Within GGA-PBEsol, the (110) surface of rutile MgF2 (space group P42/mnm) (16.4 Å film) is found to have an E_vac − E_CBM of 2.92 eV. Within PET-OMat-S (machine-learned potential), the (10-10) surface of LaRhIn (space group P-62m) (19.6 Å film) is found to have a surface energy per unit area of 0.82 J m-2.